Computed values

| Compound | Case | Theory | Remark | Result |
|---|---|---|---|---|
| bare Ta(110) | reaction CoCp(CO)2 → Co(C5H5)(CO)* + CO* (dissociative adsorption), 1.23 nm² cell | r2SCAN+rVV10 | a structure isn't fully relaxed | Bader charge of the reacting Co atom at the transition state 0.26 e; Bader charge of the reacting C atom at the transition state -0.35 e |
| bare Co(0001) | reaction BH3 → BH2* + H* (dissociative adsorption), 0.84 nm² cell | r2SCAN+rVV10 | - | Bader charge of the reacting Co atom at the transition state -0.02 e; Bader charge of the reacting B atom at the transition state 0.91 e; Bader charge of the reacting H atom at the transition state -0.27 e |